Simulation summary

| Formula | Symmetry | Theory | Result |
|---|---|---|---|
| YMn2Si2(001) slab | #139 | RPBE | adsorption energy of H by RPBE -0.22 eV; adsorption energy of N by RPBE -1.27 eV; adsorption energy of H less that of N by RPBE 1.058 eV |
| LiPdSn2 | #160 | DFT (r2SCAN) | shear modulus 24 GPa; Young's modulus 63 GPa |